Computed values

[rMS-RPBEl] Au2Sc3Mg (P4/mmm, tetragonal): density of states within about 0.4 eV of the Fermi level = 0.784 states/eV per atom
[WC] Zn3LaSi (Fmm2, orthorhombic): density of states within about 0.4 eV of the Fermi level = 0.281 states/eV per atom
[r2SCAN] CuSr2Ba (R-3m, rhombohedral), (11-20) face, 8.7 Å film: mean distance to the nearest neighbour = 3.376 Å, distance between the film's outermost nuclei = 7.048 Å, shortest distance between two atoms = 3.020 Å
[r2SCAN] Nb4InSiC2 (P-6m2), neutral Si-on-In antisite, 32-atom cell: mean outward shift of the defect site's first shell of neighbours = -0.040 Å, largest shift of a host atom = 0.082 Å
[PBEsol] InIr2Zr (I4/mmm, tetragonal): density of states within about 0.2 eV of the Fermi level = 0.257 states/eV per atom, mean Fermi velocity = 8.065 10⁵ m/s, shear modulus (Hill average) = 95.04 GPa, Young's modulus (Hill average) = 248.6 GPa, elastic constant C11 = 298.5 GPa, elastic constant C12 = 160.4 GPa
[optPBE-vdW] Ni4Ir (I4/m, tetragonal), (101) face, 9.0 Å film: density of states within about 0.2 eV of the Fermi level = 1.855 states/eV per atom, spin polarisation near the Fermi level = -16.28 %, largest spin moment on one atom = 0.425 μB
[BLYP] Zr2NiCu (P21/m), (010) surface, 6.2 Å film: computed band gap = 0.00 eV
[r2SCAN+SOC] InZn2Rh4Mg (P4/mmm, tetragonal), aluminum substitutional on magnesium, 1 in 4: density of states within about 0.4 eV of the Fermi level = 0.448 states/eV per atom
[PBEsol] Zn2BaSb2 (P4/nmm, tetragonal), (100) face, 5.0 Å film (remark: doubtful): density of states within about 0.2 eV of the Fermi level = 0.378 states/eV per atom
[r2SCAN] Y3ScAg2 (P4/mmm), (110) surface, 7.5 Å film: mean distance to the nearest neighbour = 3.072 Å, distance between the film's outermost nuclei = 5.339 Å, shortest distance between two atoms = 3.025 Å
[r2SCAN] InAl3As3Sb (R3m), (11-20) surface, 6.3 Å film: electron affinity = 4.79 eV
[r2SCAN+D3(BJ)-ATM] K2Ca2SbBi (P4mm, tetragonal): computed widest gap near the Fermi level = 1.817 eV, computed gap between filled and empty levels = 1.817 eV
[SCAN+rVV10] CoUP2 (P4/nmm, tetragonal), (100) face, 7.3 Å film (remark: doubtful): work function = 4.07 eV
[PBEsol] MnFe2GeN (I4/mcm, tetragonal) (remark: not the ground state): elastic constant C33 = 368.9 GPa, elastic constant C44 = 95.86 GPa, largest spin moment on one atom = 1.030 μB, Poisson's ratio (Hill average) = 0.306, longitudinal speed of sound in a polycrystal = 6.797 km/s, transverse speed of sound in a polycrystal = 3.592 km/s
[rVV10] As8Se3 (R-3m): density of states within about 0.4 eV of the Fermi level = 0.116 states/eV per atom
[PBEsol] K2PtIBr3 (Amm2): formation energy = -1.19 eV/atom
[MS1] CuLuO2 (R-3m, rhombohedral) (remark: doubtful: it includes the strain energy of another functional's geometry): formation energy = -2.42 eV/atom
[LDA] PbBi2Te2Se2 (P2/m): computed band gap = 0.35 eV
[MS-PBEl] Bi2MgO6 (P42/mnm, tetragonal), gold substitutional on magnesium, 1 in 4: largest spin moment on one atom = 0.404 μB
[SevenNet-0+D3(BJ) (machine-learned potential)] Ba4Ti3O10 (Fmm2), S substituting for O (site 2 of 4), 1 in 20: substitution energy = 2.12 eV
[PBEsol] PtCuGa4 (P4/mmm): volume = 16.5 Å³/atom
[v2-sregTM] CaTlTeI (R3m), neutral Ca vacancy, 28-atom cell (remark: doubtful: the moment doesn't fit the electron count, so bands are partly filled on this k-mesh): net spin moment of the cell = 1.326 μB, largest spin moment on one atom = 0.150 μB
[HISS] ordered GaP0.2As0.4Sb0.4 (Cm, monoclinic): computed band gap = 1.28 eV
[PBEsol] Ag2BeCl4 (I-42m, tetragonal): density = 3.518 g/cm³, mean distance to the nearest neighbour = 2.176 Å, lattice constant a = 5.936 Å, lattice constant c = 9.821 Å, mean distance from Ag to its 4 nearest neighbours = 2.542 Å